With r2SCAN with independent particles and HSE06's gap, we obtain for tetragonal Ag1 Au1 H6 Rb2 in I4/mmm a theoretical maximum solar cell efficiency for a film 50 nm thick of 4.2 %.
With an independent-particle absorption spectrum (r2SCAN+rVV10, shifted to HSE06's gap), we obtain for hexagonal As2 Cu1 K5 in P63/mmc a theoretical maximum solar cell efficiency for a film 50 nm thick of 8.9 %, a birefringence Δn at 589 nm of 1.161, a real part of the complex refractive index at 589 nm of 3.13 and a calculated optical absorption edge minus bandgap of 0.65 eV.